With PBE, we obtain for the (0001) ordered W0.25Mo0.75 surface (R-3m) (5.5 Å film) a specific surface energy of 3.2 J/m2. Calculations on Cl at the Se position (site 3 of 10) in PtSn2Hf2Se10 (P3m1) (3.33% Cl) with rev-vdW-DF2 yield an a-axis length of 3.788 Å, a lattice parameter c of 29.97 Å, an average of the 3 shortest interatomic distances from the doping site of 2.807 Å and a lattice volume change on a per-atom basis of 0.267 %.